Simulation summary

According to r2SCAN+U+rVV10, CuNiO₂ [C2/m] has an incompressibility of 180 GPa.
According to r2SCAN, Rh₃SnBi(001) [Pnma] has a non-dissociative CO₂ adsorption energy with the r2SCAN functional of -0.18 eV.
At the r2SCAN level, a neutral N vacancy in LiWN2 [P63/mmc] shows a vacancy-induced change in total magnetic moment of -6.28 μ_B.
According to r2SCAN, Heusler Co₂MnSi(111) [Fm3̄m] has a γ_surf of 2.8 J/m^2.
At the r2SCAN+rVV10 level, Ca₃La₂Ni₇ [R3m] shows a mean atomic volume of 22 A^3/atom.
At the r2SCAN level, PdAu₄ [I4/m] shows a mean atomic volume of 17 A^3/atom.
At the r2SCAN level, ScRu2Al [Fm-3m] shows a magnetic moment of 0.0 μ_B/atom.
According to r2SCAN, YPd₂Sn [Fm3̄m] has a magnetic moment of 0.0 μ_B/atom.
According to r2SCAN+rVV10, SiB₆CP₆(011̄2) [R3m] (remark: may be polar) has a γ_surf of 2.6 J/m^2.
According to r2SCAN+rVV10, Cs₂In₂Al [Immm] (remark: with most of the surface rearranged) has a weighted surface energy of the Wulff shape of 0.37 J/m^2, a percentage of total facet area from the dominant form in the equilibrium morphology of 40 %, a flatness of the Wulff polyhedron of 1.07, a Wulff shape elongation of 1.16, a sphericity (Wulff construction) of 0.89 and a 5 nm particle formation energy of -0.114 eV atom⁻¹.
According to r2SCANh, BaCeTiN₃ [P2₁/c] has a calculated lowest direct bandgap of 1.42 eV, a calculated band-gap energy (incl. SOC) of 1.32 eV, a mass density of 5.84 g/cm^3 and an energy above the convex hull of competing phases of -25 meV atom⁻¹.
According to HSE06, TlY₃O₆ [Ia3̄] has a magnetic moment of 0.0 μ_B/atom.